Relaxed structures from a DFT study of a Si dangling bond (backed by three O) near the interface of SiO2 on Si0.75Ge0.25(001) strained to Si

They can include metastable forms and reference structures, such as a clean host or a free molecule. Learned potentials proposed many of the starting structures, and made any amorphous part.

A reaction's end (Ge20H7O69SSi113, net moment 1 μB), relaxed in r2SCAN:
210
Lattice="10.8886 0 0 0 10.8886 0 0.5327 0.1803 30.2467" pbc="T T T"
O 2.822 8.209 0.139
O 8.336 2.725 0.235
Si 4.417 4.134 0.644
Si 1.662 7.119 0.589
Si 3.945 9.331 0.616
Si 1.305 1.297 0.705
Si 7.472 7.396 0.748
Si 9.167 9.122 0.733
Si 7.257 1.582 0.75
Si 9.454 3.791 0.823
Si 2.815 5.428 1.84
Si 5.593 8.215 1.928
Si 2.842 0.051 1.966
Si 8.337 5.539 1.957
Si 0.11 8.22 1.967
Si 5.7 2.787 2.054
Si 8.301 10.864 2.08
Si 0.052 2.613 2.168
Si 4.214 6.788 3.249
Si 4.23 1.417 3.32
Si 1.508 4.078 3.31
Si 1.486 9.568 3.341
Si 7.018 4.166 3.394
Si 9.713 6.818 3.37
Si 6.864 9.562 3.395
Si 9.619 1.288 3.513
Si 2.884 8.183 4.648
Si 2.886 2.771 4.703
Ge 5.544 5.459 4.735
Si 8.307 8.198 4.702
Ge 5.522 0.032 4.781
Si 8.323 2.767 4.777
Ge 0.15 5.419 4.754
Ge 0.134 10.833 4.835
Ge 1.53 1.406 6.145
Si 4.202 4.088 6.149
Ge 1.548 6.843 6.123
Ge 6.955 6.85 6.139
Si 4.168 9.51 6.134
Ge 6.942 1.419 6.171
Si 9.674 4.069 6.177
Si 9.621 9.486 6.184
Si 5.557 2.765 7.545
Si 8.312 5.438 7.517
Si 2.88 5.455 7.536
Si 5.554 8.203 7.523
Si 11.014 8.16 7.526
Si 2.855 10.882 7.526
Si 8.303 10.894 7.542
Si 0.138 2.734 7.555
Si 4.195 1.388 8.868
Si 9.649 1.377 8.914
Si 1.525 4.077 8.891
Si 6.958 4.091 8.896
Si 4.215 6.838 8.906
Si 9.661 6.798 8.878
Si 1.488 9.521 8.883
Si 6.926 9.542 8.891
Si 8.304 8.168 10.218
Si 2.891 2.745 10.269
Si 8.308 2.751 10.29
Ge 5.581 5.445 10.289
Ge 11.012 5.409 10.27
Si 2.859 8.206 10.273
Ge 5.533 10.916 10.267
Ge 11.004 10.864 10.294
Si 9.605 9.477 11.645
Ge 1.542 1.376 11.679
Ge 6.9 1.419 11.702
Si 4.227 4.074 11.693
Si 9.665 4.067 11.704
Ge 1.521 6.797 11.673
Ge 6.986 6.837 11.696
Si 4.174 9.572 11.682
Si 11.046 2.72 13.05
Si 10.943 8.106 13.01
Si 5.564 8.24 12.998
Si 8.233 10.826 12.988
Si 2.918 5.435 13.069
Si 8.343 5.434 13.097
Si 2.866 10.908 13.135
Si 5.544 2.786 13.16
Si 9.615 1.289 14.255
Si 1.426 9.434 14.317
Si 1.561 4.059 14.41
Si 4.274 6.89 14.373
Si 6.889 9.529 14.432
Si 6.986 4.135 14.503
Si 9.654 6.801 14.504
Si 4.192 1.424 14.56
Si 10.902 10.749 15.594
Si 8.383 2.652 15.706
Si 2.811 8.163 15.703
Ge 11.096 5.41 15.823
Ge 5.775 5.738 15.839
Si 8.276 8.217 15.813
Si 3.029 2.973 15.947
Ge 5.59 10.925 15.903
O 1.075 0.887 16.308
Si 10.084 3.615 16.992
Si 4.212 4.603 17.081
Si 1.819 6.578 17.126
Si 3.966 9.623 17.088
Si 9.424 9.753 17.107
Si 7.307 1.165 17.159
O 2.325 2.624 17.449
Si 0.819 2.001 17.458
Ge 6.94 7.17 17.502
O 3.033 5.607 17.65
O 8.377 10.908 17.657
H 3.038 10.546 17.799
O 5.024 3.982 18.348
H 9.644 3.987 18.349
O 1.108 7.217 18.444
O 9.999 8.97 18.434
O 6.81 2.014 18.462
Si 5.339 8.559 18.599
O 0.339 1.201 18.782
Si 6.318 3.41 19.119
O 7.547 4.478 19.172
O 9.593 6.418 19.195
Si 10.636 7.671 19.18
Si 8.012 6.032 19.394
O 5.968 9.826 19.457
O 4.708 7.536 19.727
Si 10.923 1.21 20.366
O 5.828 3.121 20.614
O 9.328 1.14 20.706
O 11.046 8.12 20.68
O 0.652 2.576 20.936
O 4.678 0.781 20.976
O 7.756 6.346 20.983
Si 5.652 10.386 20.95
O 0.705 10.753 20.991
O 3.246 2.933 21.253
Si 4.531 7.658 21.338
Si 4.714 2.325 21.466
O 1.589 4.942 21.624
Si 10.94 9.417 21.641
O 7.043 10.862 21.599
O 3.009 7.26 21.711
Si 8.6 0.233 21.848
Si 1.776 3.325 21.811
O 4.926 9.177 21.762
O 9.36 9.694 21.894
O 5.48 6.628 22.13
Si 6.98 6.102 22.393
Si 2.323 6.054 22.542
O 6.984 4.54 22.841
H 2.911 0.229 22.915
O 5.216 2.506 22.998
O 0.786 9.134 23.047
O 8.76 0.977 23.268
O 1.522 2.835 23.33
O 3.474 5.235 23.335
O 7.578 6.964 23.63
O 1.333 6.651 23.664
Si 6.209 3.494 23.819
H 1.979 3.276 24.055
Si 0.607 7.995 24.178
O 9.944 7.668 24.348
Si 8.11 1.221 24.719
O 7.223 2.572 24.672
O 5.35 4.364 24.883
Si 3.931 5.122 24.871
Si 8.528 7.208 24.916
H 1.892 0.641 25.137
O 7.212 10.812 25.136
O 2.765 4.212 25.547
O 4.057 6.586 25.532
S 3.045 10.916 25.461
O 1.177 8.473 25.6
O 9.34 1.459 25.744
O 8.691 5.817 25.746
O 7.983 8.385 25.9
O 5.464 8.836 25.933
Si 6.902 9.573 26.143
O 0.75 2.735 26.395
Si 4.543 7.684 26.62
Si 2.072 9.399 26.58
Si 10.149 2.27 26.877
Si 2.03 3.612 26.855
O 9.335 3.633 27.225
Si 8.944 5.212 27.227
O 3.237 8.448 27.212
O 3.088 2.679 27.632
O 6.927 10.214 27.638
O 5.265 4.191 27.654
O 1.096 10.016 27.714
O 1.611 4.858 27.783
O 5.37 6.869 27.761
O 10.15 6.062 27.929
O 5.367 1.483 27.963
O 10.349 1.225 28.106
O 7.578 5.393 28.062
Si 4.562 2.852 28.261
Si 5.996 5.483 28.332
Si 6.151 0.266 28.706
Si 0.563 5.578 28.776
Si 11.047 10.802 28.776
O 9.956 9.771 29.402
O 1.362 6.781 29.504
O 5.105 10.222 29.522
H 7.722 7.341 29.56
O 7.222 0.965 29.689
O 10.927 4.483 29.836
O 4.453 3.132 29.854
O 5.749 5.407 29.939
H 2.37 2.457 30.005
O 1.019 0.369 30.06

A reaction's end (Ge20H7O69SSi113, net moment 1 μB), relaxed in r2SCAN:
210
Lattice="10.8886 0 0 0 10.8886 0 0.5327 0.1803 30.2467" pbc="T T T"
O 2.814 8.197 0.147
O 8.33 2.707 0.248
Si 4.397 4.12 0.63
Si 1.653 7.105 0.588
Si 3.936 9.318 0.624
Si 1.271 1.276 0.705
Si 7.248 1.567 0.762
Si 9.443 3.781 0.832
Si 7.443 7.376 0.766
Si 9.12 9.109 0.763
Si 2.809 5.42 1.843
Si 5.574 8.205 1.946
Si 2.824 0.041 1.961
Si 5.678 2.773 2.046
Si 8.319 5.524 1.966
Si 0.09 8.207 1.958
Si 8.28 10.856 2.108
Si 0.049 2.614 2.175
Si 4.211 1.406 3.318
Si 1.5 4.076 3.316
Si 4.199 6.777 3.259
Si 1.468 9.555 3.336
Si 6.997 4.151 3.394
Si 9.699 6.809 3.371
Si 6.843 9.553 3.413
Si 9.614 1.284 3.518
Si 2.875 2.764 4.706
Ge 5.533 5.449 4.74
Si 2.867 8.175 4.651
Si 8.295 8.19 4.707
Ge 5.5 0.027 4.789
Si 8.31 2.76 4.778
Ge 0.138 5.415 4.757
Ge 0.125 10.823 4.836
Ge 1.52 1.398 6.146
Ge 1.535 6.838 6.127
Ge 6.944 6.842 6.142
Si 4.15 9.503 6.139
Ge 6.929 1.413 6.173
Si 4.191 4.081 6.153
Si 9.661 4.064 6.177
Si 9.61 9.48 6.186
Si 5.549 2.761 7.547
Si 2.869 5.45 7.537
Si 8.303 5.434 7.519
Si 5.543 8.197 7.523
Si 11.004 8.157 7.529
Si 2.843 10.877 7.53
Si 8.293 10.889 7.542
Si 11.016 2.728 7.553
Si 4.186 1.384 8.869
Si 9.639 1.372 8.913
Si 1.515 4.072 8.89
Si 6.95 4.087 8.898
Si 4.205 6.834 8.906
Si 9.652 6.794 8.879
Si 1.477 9.518 8.887
Si 6.916 9.538 8.891
Si 8.296 8.166 10.217
Si 2.884 2.743 10.268
Si 8.301 2.749 10.29
Ge 5.574 5.443 10.289
Ge 11.005 5.406 10.269
Si 2.851 8.203 10.273
Ge 5.526 10.914 10.267
Ge 10.995 10.863 10.295
Si 9.597 9.475 11.645
Ge 1.535 1.375 11.678
Ge 6.894 1.418 11.701
Si 4.22 4.071 11.692
Si 9.658 4.066 11.703
Ge 1.515 6.795 11.672
Ge 6.979 6.835 11.696
Si 4.167 9.571 11.68
Si 11.042 2.722 13.048
Si 10.938 8.105 13.007
Si 5.56 8.241 12.996
Si 8.227 10.827 12.986
Si 2.913 5.435 13.068
Si 8.338 5.435 13.095
Si 2.861 10.908 13.133
Si 5.54 2.786 13.159
Si 9.611 1.291 14.25
Si 1.42 9.434 14.312
Si 1.557 4.06 14.41
Si 4.271 6.891 14.369
Si 6.884 9.531 14.429
Si 6.981 4.137 14.502
Si 9.651 6.801 14.501
Si 4.188 1.424 14.558
Si 10.901 10.754 15.588
Si 8.381 2.655 15.701
Si 2.806 8.162 15.697
Ge 11.093 5.412 15.824
Ge 5.775 5.745 15.838
Si 8.278 8.223 15.805
Si 3.029 2.977 15.944
Ge 5.584 10.924 15.902
O 1.079 0.889 16.301
Si 10.083 3.614 16.99
Si 7.306 1.167 17.15
Si 4.212 4.609 17.077
Si 1.818 6.581 17.123
Si 3.958 9.619 17.085
Si 9.424 9.76 17.099
O 2.327 2.626 17.447
Si 0.821 2.002 17.451
Ge 6.945 7.182 17.499
O 3.032 5.611 17.65
O 8.375 10.91 17.653
H 3.032 10.541 17.801
O 5.027 3.988 18.343
H 9.65 3.982 18.35
O 1.114 7.226 18.442
O 10.002 8.979 18.426
O 6.813 2.021 18.452
Si 5.343 8.57 18.594
O 0.344 1.199 18.775
Si 6.329 3.421 19.102
O 7.556 4.489 19.151
O 9.601 6.431 19.197
Si 10.643 7.686 19.177
Si 8.019 6.042 19.387
O 5.949 9.861 19.439
O 4.749 7.546 19.743
Si 10.937 1.239 20.36
O 5.851 3.132 20.602
O 9.344 1.178 20.71
O 11.057 8.151 20.671
O 0.675 2.615 20.898
Si 5.656 10.421 20.933
O 4.663 0.804 21.006
O 7.759 6.346 20.977
O 0.718 10.79 21.006
O 3.261 2.975 21.238
Si 4.561 7.679 21.35
Si 4.727 2.363 21.46
O 1.596 4.984 21.626
Si 10.944 9.444 21.636
O 7.051 10.899 21.563
O 3.038 7.287 21.716
Si 8.605 0.263 21.839
Si 1.787 3.366 21.787
O 4.936 9.213 21.758
O 9.363 9.721 21.876
O 5.515 6.675 22.168
Si 7.012 6.125 22.407
Si 2.34 6.087 22.55
O 7.001 4.566 22.866
O 5.23 2.55 22.985
O 0.791 9.166 23.039
H 3.549 10.674 23.168
O 8.745 0.989 23.267
O 1.528 2.847 23.297
O 3.486 5.25 23.331
O 7.654 6.987 23.617
O 1.363 6.697 23.672
Si 6.217 3.515 23.832
H 1.967 3.287 24.035
Si 0.653 8.049 24.202
H 2.279 0.704 24.3
O 9.998 7.703 24.415
S 3.43 10.925 24.49
Si 8.098 1.218 24.724
O 7.217 2.574 24.682
O 5.348 4.377 24.893
Si 3.926 5.13 24.874
Si 8.57 7.22 24.932
O 7.205 10.803 25.133
O 2.748 4.219 25.532
O 4.044 6.589 25.541
O 1.269 8.563 25.584
O 9.332 1.441 25.744
O 8.709 5.815 25.744
O 7.995 8.384 25.911
O 5.473 8.818 25.933
Si 6.905 9.564 26.147
O 0.758 2.7 26.372
Si 4.543 7.679 26.634
Si 2.098 9.46 26.669
Si 2.033 3.581 26.835
Si 10.159 2.244 26.87
O 9.355 3.616 27.214
Si 8.96 5.195 27.22
O 3.254 8.435 27.257
O 3.11 2.631 27.566
O 5.279 4.164 27.649
O 6.93 10.203 27.642
O 1.619 4.797 27.804
O 5.389 6.845 27.751
O 1.034 9.89 27.84
O 10.171 6.04 27.918
O 5.366 1.459 27.975
O 10.358 1.201 28.1
O 7.593 5.368 28.059
Si 4.56 2.832 28.248
Si 6.009 5.46 28.324
Si 6.154 0.245 28.716
Si 0.572 5.546 28.778
Si 10.988 10.769 28.82
O 9.848 9.786 29.435
O 1.376 6.747 29.501
O 5.111 10.199 29.533
H 7.697 7.33 29.575
O 7.221 0.948 29.699
O 4.402 3.133 29.835
O 10.911 4.471 29.844
H 2.325 2.388 29.949
O 5.752 5.38 29.931
O 0.923 0.344 30.13

A reaction's end (Ge20H7O69SSi113, net moment 1 μB), relaxed in r2SCAN:
210
Lattice="10.8886 0 0 0 10.8886 0 0.5327 0.1803 30.2467" pbc="T T T"
O 2.824 8.205 0.14
O 8.338 2.726 0.236
Si 4.419 4.133 0.645
Si 1.662 7.115 0.589
Si 3.948 9.325 0.619
Si 1.31 1.301 0.711
Si 7.477 7.397 0.744
Si 9.175 9.124 0.726
Si 7.26 1.583 0.752
Si 9.458 3.791 0.823
Si 2.817 5.426 1.841
Si 5.598 8.211 1.929
Si 2.846 0.05 1.967
Si 8.341 5.54 1.956
Si 0.113 8.22 1.966
Si 5.704 2.788 2.056
Si 8.306 10.863 2.078
Si 0.052 2.613 2.172
Si 4.218 6.785 3.25
Si 4.234 1.416 3.321
Si 1.51 4.077 3.312
Si 1.489 9.567 3.342
Si 7.023 4.167 3.395
Si 9.716 6.819 3.37
Si 6.869 9.56 3.394
Si 9.621 1.286 3.514
Si 2.888 8.182 4.649
Si 2.889 2.769 4.704
Ge 5.547 5.457 4.737
Si 8.311 8.197 4.703
Ge 5.527 0.031 4.781
Si 8.326 2.767 4.778
Ge 0.153 5.419 4.755
Ge 0.137 10.832 4.836
Ge 1.534 1.405 6.146
Ge 1.552 6.842 6.124
Ge 6.958 6.85 6.14
Si 4.171 9.51 6.134
Ge 6.945 1.419 6.172
Si 4.205 4.087 6.15
Si 9.678 4.068 6.178
Si 9.624 9.486 6.186
Si 5.561 2.764 7.546
Si 8.316 5.438 7.518
Si 2.883 5.454 7.536
Si 5.558 8.203 7.525
Si 11.018 8.16 7.527
Si 2.859 10.88 7.527
Si 8.307 10.894 7.543
Si 0.141 2.733 7.556
Si 4.199 1.387 8.869
Si 9.652 1.376 8.915
Si 1.528 4.077 8.892
Si 6.962 4.09 8.898
Si 4.218 6.838 8.907
Si 9.665 6.797 8.879
Si 1.492 9.52 8.884
Si 6.93 9.542 8.892
Si 8.308 8.167 10.218
Si 2.896 2.744 10.269
Si 8.312 2.751 10.291
Ge 5.585 5.445 10.289
Ge 11.016 5.408 10.271
Si 2.862 8.205 10.275
Ge 5.537 10.915 10.269
Ge 11.008 10.864 10.295
Si 9.609 9.475 11.646
Ge 1.547 1.376 11.679
Ge 6.904 1.419 11.704
Si 4.231 4.074 11.694
Si 9.669 4.067 11.706
Ge 1.524 6.797 11.676
Ge 6.989 6.836 11.697
Si 4.178 9.571 11.684
Si 11.052 2.72 13.05
Si 10.945 8.106 13.013
Si 5.568 8.239 12.999
Si 8.237 10.825 12.987
Si 2.921 5.435 13.072
Si 8.346 5.435 13.098
Si 2.869 10.908 13.136
Si 5.548 2.787 13.162
Si 9.622 1.287 14.252
Si 1.429 9.434 14.318
Si 1.565 4.058 14.414
Si 4.279 6.889 14.375
Si 6.894 9.528 14.432
Si 6.989 4.136 14.505
Si 9.656 6.8 14.508
Si 4.195 1.425 14.561
Si 10.905 10.749 15.595
Si 8.391 2.652 15.7
Si 2.814 8.162 15.703
Ge 11.099 5.408 15.827
Ge 5.778 5.739 15.845
Si 8.278 8.216 15.817
Ge 5.594 10.924 15.9
Si 3.033 2.972 15.952
O 1.077 0.887 16.314
Si 10.086 3.612 16.996
Si 7.314 1.165 17.149
Si 4.215 4.604 17.086
Si 1.822 6.579 17.129
Si 3.966 9.627 17.084
Si 9.428 9.752 17.108
Si 0.821 1.999 17.465
O 2.327 2.622 17.454
Ge 6.937 7.179 17.511
O 3.035 5.608 17.653
O 8.38 10.907 17.656
H 3.037 10.553 17.79
H 9.638 3.985 18.35
O 6.819 2.022 18.445
O 5.027 3.988 18.357
O 1.112 7.219 18.447
O 10.004 8.973 18.437
Si 5.329 8.568 18.605
O 0.347 1.198 18.791
Si 6.325 3.409 19.116
O 7.547 4.484 19.183
O 9.596 6.42 19.195
Si 10.64 7.674 19.184
Si 8.014 6.038 19.397
O 5.939 9.839 19.471
O 4.692 7.542 19.726
Si 10.925 1.205 20.374
O 5.842 3.088 20.606
O 9.328 1.131 20.706
O 11.048 8.122 20.684
O 0.651 2.57 20.949
O 4.654 0.765 21.043
O 7.762 6.362 20.986
Si 5.639 10.379 20.976
O 0.71 10.753 21.007
O 3.252 2.942 21.229
Si 4.522 7.645 21.339
Si 4.715 2.327 21.469
O 1.577 4.929 21.646
O 7.04 10.854 21.604
O 3 7.248 21.715
Si 10.942 9.415 21.651
Si 1.787 3.314 21.812
O 4.927 9.157 21.78
Si 8.597 0.228 21.851
O 9.361 9.691 21.901
O 5.472 6.6 22.112
Si 6.977 6.102 22.389
Si 2.317 6.046 22.554
O 7.004 4.538 22.829
O 5.21 2.54 22.997
O 0.789 9.13 23.057
O 8.757 0.977 23.268
O 1.578 2.789 23.328
O 3.47 5.228 23.343
O 7.548 6.968 23.635
O 1.329 6.645 23.676
Si 6.217 3.51 23.82
H 2.037 3.232 24.051
Si 0.59 7.985 24.182
O 9.924 7.658 24.314
Si 8.107 1.226 24.719
O 7.23 2.583 24.667
O 5.381 4.413 24.876
Si 3.94 5.129 24.876
Si 8.514 7.211 24.91
H 1.941 0.585 24.982
O 7.205 10.819 25.137
H 4.414 1.806 25.423
S 3.057 10.822 25.359
O 4.046 6.599 25.528
O 2.788 4.209 25.56
O 1.127 8.45 25.623
O 9.339 1.46 25.742
O 8.688 5.825 25.745
O 7.984 8.394 25.894
O 5.463 8.84 25.945
Si 6.901 9.58 26.145
O 0.753 2.737 26.384
Si 4.535 7.687 26.622
Si 2.054 9.386 26.565
Si 10.152 2.275 26.871
Si 2.029 3.611 26.856
O 9.338 3.639 27.217
Si 8.938 5.216 27.224
O 3.225 8.449 27.208
O 6.933 10.219 27.64
O 3.066 2.674 27.659
O 5.25 4.186 27.653
O 1.111 10.049 27.699
O 1.599 4.864 27.771
O 5.357 6.864 27.761
O 10.139 6.065 27.938
O 5.355 1.474 27.978
O 10.349 1.236 28.106
O 7.567 5.388 28.053
Si 4.552 2.846 28.265
Si 5.986 5.478 28.328
Si 6.153 0.262 28.712
Si 0.558 5.578 28.774
Si 11.056 10.816 28.77
O 9.973 9.774 29.395
O 1.36 6.779 29.504
O 5.113 10.209 29.526
H 7.723 7.337 29.557
O 7.223 0.964 29.693
O 10.93 4.479 29.835
O 4.457 3.128 29.859
O 5.747 5.405 29.936
H 2.377 2.472 30.024
O 1.028 0.381 30.054

A reaction's end (Ge20H7O69SSi113, net moment 1 μB), relaxed in r2SCAN:
210
Lattice="10.8886 0 0 0 10.8886 0 0.5327 0.1803 30.2467" pbc="T T T"
Si 1.778 1.008 0.115
H 1.484 2.451 0.055
O 2.855 8.208 0.158
O 8.381 2.721 0.251
Si 4.388 4.123 0.649
Si 1.68 7.125 0.594
Si 7.286 1.587 0.745
Si 9.156 9.108 0.726
Si 4.001 9.3 0.666
Si 9.504 3.78 0.833
Si 7.479 7.371 0.763
Si 2.821 5.436 1.861
Si 2.854 0.045 1.971
Si 5.708 2.785 2.036
Si 8.363 5.523 1.968
Si 0.111 8.222 1.956
Si 5.624 8.182 1.976
Si 8.311 10.858 2.076
Si 0.055 2.683 2.264
Si 4.239 1.425 3.312
Si 4.221 6.779 3.278
Si 1.476 9.576 3.331
Si 1.529 4.108 3.354
Si 7.025 4.158 3.391
Si 9.725 6.823 3.376
Si 6.882 9.567 3.413
Si 9.636 1.274 3.511
Si 2.906 2.776 4.717
Si 2.885 8.197 4.651
Si 8.323 8.203 4.717
Ge 5.526 0.04 4.785
Si 8.332 2.763 4.775
Ge 0.159 5.445 4.785
Ge 5.559 5.447 4.75
Ge 0.141 10.831 4.847
Ge 1.558 6.868 6.146
Ge 6.965 6.852 6.146
Si 4.172 9.518 6.139
Ge 1.539 1.41 6.15
Ge 6.946 1.425 6.181
Si 4.215 4.089 6.169
Si 9.679 4.071 6.179
Si 9.629 9.491 6.202
Si 8.319 5.439 7.525
Si 2.888 5.464 7.546
Si 0.132 8.174 7.55
Si 5.559 8.207 7.527
Si 2.861 10.887 7.535
Si 0.144 2.738 7.559
Si 5.565 2.768 7.563
Si 8.306 10.9 7.551
Si 4.199 1.391 8.881
Si 9.654 1.383 8.922
Si 1.53 4.083 8.897
Si 6.966 4.096 8.91
Si 4.222 6.845 8.916
Si 9.667 6.8 8.889
Si 1.495 9.533 8.901
Si 6.93 9.546 8.898
Si 8.307 8.172 10.226
Si 2.894 2.751 10.278
Si 8.315 2.756 10.301
Ge 11.017 5.412 10.28
Ge 5.587 5.452 10.299
Si 2.865 8.211 10.285
Ge 5.537 10.918 10.278
Ge 11.009 10.875 10.307
Ge 1.546 1.385 11.691
Ge 6.904 1.424 11.71
Si 4.231 4.08 11.701
Si 9.67 4.073 11.716
Ge 1.526 6.801 11.683
Ge 6.99 6.842 11.708
Si 9.608 9.481 11.652
Si 4.179 9.577 11.695
Si 10.945 8.11 13.017
Si 5.567 8.244 13.011
Si 8.235 10.83 12.995
Si 11.051 2.727 13.063
Si 2.921 5.44 13.08
Si 8.346 5.44 13.108
Si 2.869 10.914 13.145
Si 5.548 2.792 13.168
Si 9.617 1.293 14.261
Si 1.427 9.438 14.323
Si 1.565 4.066 14.424
Si 4.277 6.893 14.385
Si 6.893 9.534 14.441
Si 6.987 4.141 14.514
Si 9.657 6.806 14.514
Si 4.195 1.432 14.568
Si 10.904 10.755 15.599
Si 8.386 2.657 15.711
Si 2.809 8.165 15.71
Ge 11.098 5.415 15.836
Si 8.281 8.222 15.822
Ge 5.777 5.743 15.855
Ge 5.592 10.93 15.908
Si 3.033 2.979 15.961
O 1.079 0.897 16.306
Si 10.084 3.618 17.002
Si 4.213 4.61 17.098
Si 1.819 6.584 17.141
Si 3.964 9.629 17.088
Si 9.427 9.76 17.115
Si 7.309 1.169 17.161
Si 0.819 2.003 17.463
O 2.326 2.625 17.462
Ge 6.944 7.181 17.516
O 3.033 5.614 17.664
O 8.377 10.912 17.664
H 3.038 10.553 17.801
O 5.023 3.992 18.369
H 9.642 3.989 18.359
O 9.999 8.976 18.443
O 6.811 2.023 18.46
O 1.108 7.222 18.46
Si 5.335 8.573 18.602
O 0.336 1.19 18.779
Si 6.321 3.412 19.129
O 7.546 4.484 19.189
O 9.592 6.426 19.213
Si 10.635 7.68 19.194
Si 8.011 6.038 19.411
O 5.937 9.851 19.462
O 4.71 7.544 19.727
Si 10.911 1.218 20.361
O 5.835 3.098 20.621
O 9.315 1.147 20.694
O 11.04 8.138 20.693
O 0.636 2.594 20.913
O 4.636 0.779 21.023
O 7.753 6.35 21.001
Si 5.627 10.397 20.963
O 0.697 10.775 21.01
O 3.236 2.956 21.211
Si 4.523 7.662 21.336
Si 4.693 2.336 21.466
O 1.569 4.95 21.619
O 7.025 10.876 21.592
O 2.996 7.266 21.692
Si 10.929 9.436 21.653
Si 8.582 0.25 21.841
Si 1.768 3.334 21.785
O 4.914 9.179 21.77
O 9.348 9.713 21.9
O 5.47 6.633 22.131
Si 6.966 6.105 22.405
Si 2.31 6.064 22.528
O 6.958 4.541 22.849
O 5.163 2.535 23.005
O 0.775 9.155 23.06
O 8.732 1.007 23.254
O 1.542 2.809 23.298
O 3.467 5.25 23.316
O 1.323 6.662 23.649
O 7.556 6.958 23.65
Si 6.171 3.505 23.827
H 1.983 3.252 24.032
Si 0.593 7.998 24.176
O 9.929 7.664 24.326
Si 8.082 1.232 24.709
O 7.175 2.57 24.674
H 1.864 0.482 24.906
O 5.322 4.384 24.893
Si 3.903 5.143 24.859
Si 8.523 7.208 24.922
O 7.204 10.808 25.122
S 3.014 10.895 25.42
O 2.721 4.238 25.513
O 4.025 6.606 25.522
O 1.154 8.458 25.607
O 9.316 1.487 25.722
O 8.7 5.825 25.761
O 7.99 8.393 25.903
O 5.469 8.828 25.952
Si 6.904 9.576 26.142
O 0.726 2.748 26.396
Si 4.526 7.686 26.624
Si 2.052 9.399 26.571
Si 2.009 3.631 26.831
Si 10.126 2.276 26.869
O 9.318 3.638 27.242
Si 8.938 5.22 27.245
O 3.228 8.466 27.216
O 3.085 2.705 27.584
O 6.943 10.23 27.63
O 5.286 4.151 27.675
O 1.073 10.006 27.711
O 1.605 4.877 27.765
O 5.333 6.84 27.757
O 5.34 1.456 28.007
O 10.143 6.064 27.96
O 10.307 1.201 28.074
O 7.567 5.411 28.069
Si 4.535 2.833 28.271
Si 5.983 5.467 28.336
Si 6.181 0.259 28.726
Si 0.574 5.587 28.782
Si 10.992 10.779 28.755
H 3.187 0.812 29.231
O 9.909 9.743 29.383
O 1.387 6.787 29.504
H 7.694 7.327 29.582
O 5.219 10.17 29.589
O 7.266 0.999 29.663
O 10.966 4.486 29.848
O 4.36 3.134 29.864
O 5.725 5.387 29.941
O 0.916 0.372 30.068
